## amorphous InGaZnO4 of low density (5.24 g/cm³), Ga atom (bonded to 4 O; 3.37 Å from the defect) at an O vacancy (charge +2; the missing O was bonded to 1 In, 1 Ga and 1 Zn; nearest metals In at 2.3 Å, Zn at 2.4 Å, Ga at 2.8 Å, In at 3.1 Å and Ga at 3.4 Å)
r2SCAN meta-GGA results
remark: not checked against measurements; a learned potential made the glass; without the cell's charged background, about 0.2 eV higher per unit of positive charge; with the core hole its sign may differ
initial-state Ga 1s binding-energy shift (relative to its element's mean in the defect-free film): 0.30 eV
initial-state Ga 1s binding-energy shift (relative to the same atom without the defect): 0.34 eV

## RhO* + * → Rh* + O* on Rh(111), with * a surface site
harmonic transition-state theory on optB88-vdW//rev-vdW-DF2 results
remark: the same calculation in rev-vdW-DF2 missed its lab check on barriers
log10 of the forward rate constant in s⁻¹ (200 °C): 11.7
log10 of the forward rate constant in s⁻¹ (300 °C): 11.9
log10 of the forward rate constant in s⁻¹ (400 °C): 12.1
log10 of the backward rate constant in s⁻¹ (300 °C, per site at unit coverages): 9.6